Simulation summary

Q: What does LDA (VWN) give for tetragonal NbO₆Sr₂Ti (P4/mmm, No. 123)?
A: The average DOS within approximately ±0.2 eV of the Fermi level is 0.199 states/eV per atom.

Task: estimate the PET-OMat-S (machine-learned potential) result for rhombohedral AlO₃V (R3c, No. 161).
Answer: elastic stiffness c44 83.79 GPa, ν_H 0.311, longitudinal wave velocity of the polycrystalline aggregate 8.764 km s⁻¹, transverse acoustic velocity v_T in polycrystalline form 4.588 km s⁻¹ and θ_D^el 715.8 K